Calculated properties

A (100)-oriented surface of D022 Al3Ta (5.8 Å slab) was studied in RPBE, where its calculated E_g equals 0.00 eV. As measured, bulk Al3Ta (I4/mmm) has a band gap of 0 eV (metallic, no gap).